First-principles data

crystal	case	theory	remark	energy of the defect at the boundary minus that of the same defect in bulk TiSi2 [eV]
diffusion of the interstitial F along the coherent interface of C54 TiSi2(001) with O-terminated α-quartz SiO2(0001)	1:1 surface cell match, 0.1° rotation, SiO2 strained by -2.9% and -3.4%, a < b < c setting	r²SCAN	this method missed its lab check; an idealized interface; some host atoms leave their sites in the lowest form	-3.74